* ScHO2 [Cmc21], N substituting for O (3-fold site), 6.25% N: rev-vdW-DF2 (remark: doubtful: the cells may differ in a second way, such as a distortion that only some of them made, so their differences needn't come from the stated change) largest on-site spin moment 0.374 μ_B
* ordered Sc0.6Al0.4N [#166], neutral Sc vacancy defect (Vac_Sc) (site 2 of 2), 40-atom cell: PBE (remark: doubtful: the moment doesn't fit the electron count, so bands are partly filled on this k-mesh) total magnetic moment per cell 1.15 μ_B, largest on-site spin moment 0.180 μ_B
* ordered In0.5Ga0.5As [#31], (100) face, 4.2 Å film: LAK IP 5.39 eV
* B3 magnesium oxide: PBE lattice parameter along the a axis 4.607 Å, volumetric mass density 2.737 g/cc, average nearest-neighbour interatomic distance 1.995 Å, mean nearest-neighbour (NN) distance of magnesium for a coordination number of 4 1.995 Å [expt.: MgO (rock salt, Fm-3m): density = 3.579 g/cm³ (293 K, bulk density)]
* Si2CGe [Cm], (010) surface, 5.2 Å film: PBEsol E_surf 0.99 J m-2
* sinoite (disilicon dinitride oxide), (110) face, 9.4 Å film: PBE+D3(BJ) IP 6.68 eV
* Sn2GeSeTe2 [#156]: PBEsol (remark: without LO-TO splitting) highest optical phonon frequency at Γ 157 cm-1
* WNbSi4 (tungsten niobium silicide) [#12], neutral W-on-Si antisite defect (W_Si) (next to 2 Nb, 5 Si and 3 W), 36-atom cell, from the pure elements: PBEsol (remark: doubtful: it includes the strain energy of another functional's geometry) E_f 2.75 eV
* L10 FeNi, (110) face, 5.2 Å film: PBE density of electronic states g(E) within roughly 0.2 eV on either side of the Fermi level 0.999 states/eV per atom, largest on-site spin moment 2.992 μ_B
* Hf4N3 [I4/mmm], P substituting for N (site 1 of 2), 16.7% P: LAK density of electronic states g(E) within roughly 0.4 eV on either side of the Fermi level 0.421 states/eV per atom
* Ga2In2As3Sb [#38]: PBE lattice parameter along the a axis 4.310 Å, cell parameter along the b axis 8.574 Å, cell length c 12.23 Å
* TiWSi4 (titanium tungsten silicide) [#22], neutral Si vacancy defect (Vac_Si) (next to 5 Si, 3 Ti and 2 W), 36-atom cell, from the pure elements: PBEsol (remark: doubtful: it includes the strain energy of another functional's geometry) E_f 1.80 eV
* CuPt-ordered Ga0.5Al0.5As, (11-20) face, 14.0 Å film: r2SCAN (remark: doubtful: it includes the strain energy of another functional's geometry) E_surf 0.80 J m-2
* Li4RhH4 (lithium rhodium hydride) [#87], neutral Rh vacancy defect (Vac_Rh), 36-atom cell, from the pure elements: PBEsol E_f 1.67 eV
* CdMgGe2P4 [#82]: PBEsol+D3 directional harmonic mean hole mass ⟨1/mh*⟩⁻¹ 0.246 m0, GH 32.83 GPa, Young's modulus (Voigt–Reuss–Hill average) 85.92 GPa, ω_max(Γ) of the simulation cell 397.7 cm-1, CdGeP2–MgGeP2 mixing energy (I-42d endmembers as reference) -0.782 meV atom⁻¹, Voigt-Reuss-Hill Poisson ratio ν_VRH 0.308
* Heusler Ni2MnSb [#225], (110) face, 4.2 Å film: PBEsol net spin moment 1.20 μ_B/atom